Compound & Space group & Case & Functional & Calculated band gap [eV] \\
\hline
PbAgSF & P4bm & - & DD-r²SCANH with spin-orbit coupling & 2.5 \\
LiMoCl4 & P2/m & - & r²SCAN+rVV10 & 2.2 \\
cesium rubidium copper antimonide (CsRbCuSb) & Ama2 & - & HSE & 1.9 \\
potassium copper tungsten sulfide (KCuWS4) & I-4 & - & HSE & 2.3 \\
calcium iron oxide (Ca2Fe2O5) & Pbam & - & r²SCAN+U & 2.6 \\
Ga5As3Te3 & Pmm2 & - & HSE & 0.4 \\
strontium tin sulfide (SrSnS3) & Pnma & - & HSE & 1.6 \\
spinel MnLu2Se4 & - & - & r²SCAN & 1.7 \\
O2-CoLiO2 & - & - & HSE & 4.2 \\
cesium aluminum chloride (CsAlCl4) & I41/a & - & HSE & 6.8 \\
hafnium cobalt boride (HfCo3B2) & P6/mmm & spin-restricted & GGA-PBE & 0.0 \\